Calculated properties

With RPBE//rev-vdW-DF2, we obtain for the reaction Rh(EtCp)(cod)* → Rh(cyclo[C(CHCH3)CHCHCHCH])(cod)* + H* on Rh(100) (cod: 1,5-cyclooctadiene) (remark: an adsorbed state has a lower form, perhaps behind a barrier; the reactant is unbound in this method, so this means little) an activation barrier relative to the adsorbed reactant of 0.35 eV.
With r2SCAN, we obtain for an O atom (bonded to 3 In; 2.71 Å from the defect) at interstitial H (charge +1; as a hydroxyl; nearest metals In at 2.6 Å, In at 2.7 Å, In at 2.7 Å, In at 2.8 Å and In at 2.8 Å) in indium zinc oxide (amorphous, 5 In per 1 Zn) (remark: such values missed their lab check; a learned potential made the glass) a C_Q (e²qQ/h) of ¹⁷O of 3.15 MHz and a quadrupolar asymmetry parameter ηQ of 0.46.
With r2SCAN, we obtain for Zr-site Os (Os_{Zr}) in ZrC [Fm-3m] a net Bader charge of osmium of 0.77 e, a magnetic moment on the Os atom of 0.41 μB, a relaxation volume ΔV_rel of -8.1 Å³ and a minimum Os-C distance of 2.29 Å.
Calculations on a Zn atom (bonded to 3 O; to 4 O without the defect; 3.14 Å from the defect) at an O vacancy holding one H (charge -1; as H on metal; the missing O was bonded to 1 Ga and 2 Zn; nearest metals Ga at 1.5 Å, Zn at 1.5 Å, Zn at 1.9 Å, Zn at 3.1 Å and Zn at 3.2 Å) in amorphous Ga-Zn oxide (Ga:Zn = 1:5) with r2SCAN (remark: not checked against measurements; a learned potential made the glass; it may ionize in a larger cell; metals trap two of the electrons, and in HSE06 such forms are almost never as stable as charge +1; without the cell's charged background, about 0.2 eV higher per unit of positive charge; with the core hole its sign may differ) yield a Zn 1s XPS binding energy shift (initial-state approximation) referenced to the mean of all Zn sites in the defect-free film of 0.84 eV and an initial-state Zn 1s core-level shift (CLS) from the same atom's binding energy in the pristine structure of 0.52 eV.
With PBEsol, we obtain for the band of the umbrella of CH3 bonded to three Mo (one mode per cell) at the reacting site after the step Pt(MeCp)Me3 → Pt(MeCp)Me2* + Me* on bare Mo(110) (1.1 nm² cell) (remark: such values missed their lab check in r2SCAN+rVV10; other bonds also changed, which the equation doesn't show; the product may have lower forms) a vibrational frequency in the harmonic approximation of 1243 cm⁻¹.
With r2SCAN+rVV10, we obtain for the reaction O-H* + O-Ge(OH)3* → (O)2Ge(OH)2* + H2O (condensation; following O-H* + GeCl4 → O-GeCl3* + HCl and then O-GeCl3* + H2O → O-GeCl2(OH)* + HCl and then O-GeCl2(OH)* + H2O → O-GeCl(OH)2* + HCl and then O-GeCl(OH)2* + H2O → O-Ge(OH)3* + HCl; the grafted Ge is bonded to one O of the surface) on a-SiO2 (4.1 OH/nm²) (1.45 nm² cell) (remark: one patch of a glass that a learned potential made) a saddle-point distance R(H···O) of the bond formed in the reaction of 1.35 Å, a saddle-point distance R(Ge···O) of the bond formed in the reaction of 1.95 Å, a TS bond length of the scissile O-H bond of 1.12 Å, a TS bond length of the scissile Ge-O bond of 1.93 Å and a lower limit of the transition-state imaginary vibrational frequency of 714 cm⁻¹.
Calculations on a complex of Al-site Si and Al-site Zr (Si_{Al}–Zr_{Al}) in α-Al2O3 (charge +1, spin 1/2, about C1 symmetry, nucleus: Zr with 6 O at 1.99 to 2.19 Å, part of the defect and with the most spin) with PBEsol on HSE06 geometries (remark: not checked against measurements; this charge is never the stable one) yield a CQ(⁹¹Zr) of -47.0 MHz.
Calculations on O on As's site next to interstitial H in zinc-blende AlAs [F-43m] (charge 0, atom: Al with 1 H at 1.87 Å, 1 O at 1.96 Å and 3 As at 2.55 to 2.59 Å, 1.9 Å from the defect) with HSE06 ΔSCF on r2SCAN geometries (remark: such values missed their lab check, which had only other elements; one k-point can split like atoms by about 0.3 eV) yield a binding-energy shift of the Al 2p photoemission peak from its position in the defect-free material of 1.00 eV.
With r2SCAN+rVV10, we obtain for one H2 molecule in glassy Sc2O3 (at one cell's bottleneck, in a ring of 3 Sc and 3 O atoms, centred 1.8 Å from the nearest atom of the undisturbed glass, closest contact H to Sc 1.94 Å) (remark: not checked against measurements; a learned potential made the glass; for the intact gas, which may also react with the glass) an ETS − E_gas for permeation (TS: highest point of the easiest path through the glass, gas: free-gas reference state) of 1.91 eV, a diffusion barrier (highest point on the lowest-barrier path through the glass, relative to the lowest-energy site) of 1.81 eV and a zero-point energy (ZPE) correction to the energy barrier for permeation of 0.26 eV.
With LDA on r2SCAN+rVV10 geometries, we obtain for the 180° DW on (010) in o-HfO2 (Pca21) (with the tetragonal pattern kept and the polar layers in register, at -2% biaxial strain across the polar axis) (remark: not checked against measurements; may be far too low, as this method favours a form midway through the step) an areal energy barrier for the whole domain wall to move by one step, oxygen not leaving its cation tetrahedron of 22.4 mJ/m².
With HSE06-D3(BJ)//r2SCAN+rVV10, we obtain for the etch step *GaF + HF(g) → *GaF-F + H (on 1 O), where F is shared with In (HF splitting its H-F bond; once the site has reacted with 1 HF) on pristine amorphous InGaZnO4 (at a site with one Ga that starts bonded to O at 1.87, O at 1.89, O at 1.90, O at 1.94 and F at 2.20 Å, 1.16 nm² cell) (remark: one patch of a glass that a learned potential made; the product is barely a minimum; the reference surface relaxed to a lower form) a computed band gap of the thin slab with adsorbed products, including surface states of 3.02 eV.
Calculations on an O atom (bonded to 3 In and 1 Zn; 3.17 Å from the defect) at an O vacancy with one H 4.4 Å away (charge -1; as H on metal; the missing O was bonded to 3 In; the metals nearest to the vacant site are In at 1.5 Å, In at 2.2 Å, Ga at 2.5 Å, In at 2.7 Å and In at 3.5 Å) in amorphous 3:1:2 indium-gallium-zinc oxide with LAK on r2SCAN geometries (remark: such values missed their lab check; a learned potential made the glass; it may ionize in a larger cell; metals trap two of the electrons, and in HSE06 such forms are almost never as stable as charge +1; includes a lasting rearrangement of the glass) yield a C_Q (e²qQ/h) of ¹⁷O of -1.66 MHz.